First-principles data

1. low-density a-InGaZnO4 model with ρ = 4.75 g·cm⁻³, Ga atom (with a share of the trapped electrons; neighbours O at 1.89, 1.90 and 2.03 Å; nearest metal In at 2.71 Å; 2.91 Å from the defect) at an O vacancy holding one H (charge -1; as H on metal; the missing O was bonded to 2 Ga and 1 Zn; nearest metals Zn at 1.7 Å, Ga at 1.7 Å, Ga at 2.9 Å, Ga at 3.5 Å and In at 3.8 Å): r2SCAN ΔSCF (remark: not checked against measurements; a learned potential made the glass; metals trap two of the electrons, and in HSE06 such forms are almost never as stable as charge +1; without the cell's charged background, about 0.2 eV higher per unit of positive charge) core-level Ga 2p binding-energy shift (relative to its element's mean in the defect-free film) -0.65 eV
2. alpha-quartz O2Si, F-on-O substitution adjacent to an Al-on-Si substitution, +1 charge state, S = 1/2, symmetry close to C1: HSE06 (remark: HSE06, which gave the structure, may spread the hole too far) net spin on all the Al atoms -0.01 electrons, net spin on all the F atoms 0.00 electrons, net spin on all the O atoms 1.03 electrons, net spin on all the Si atoms -0.02 electrons